DFT results

compound  symmetry  case  theory  result
In2SeS  -  sheet  optB86b-vdW  CBM depth below vacuum 4.5 eV
MoAlSi  P3$_2$12, No. 153  -  PBEsol  unit-cell edge length a 4.718 Å; c-axis lattice parameter 6.570 Å; mass per unit volume 5.939 g/cm³; mean nearest-neighbor separation 2.572 Å; shortest interatomic distance d$_{min}$ 2.569 Å
Ca$_2$NH(10$\bar{1}$0) surface  P$\bar{3}$m1, No. 164  9.0 Å slab  PBEsol  film thickness (nucleus to nucleus) 6.877 Å; shortest interatomic distance d$_{min}$ 2.264 Å
HfTiNbN$_3$(110) surface  I4mm, No. 107  6.6 Å slab  PBE  work function φ 2.6 eV